C28H14Br2N4 [No. 2] | r2SCAN+D3(BJ) | density 1.817 g/cm³ | mean distance to the nearest neighbour 1.207 Å | lattice constant a 7.293 Å | lattice constant b 8.028 Å | lattice constant c 9.686 Å | mean distance from the Br site to its first shell of neighbours 1.879 Å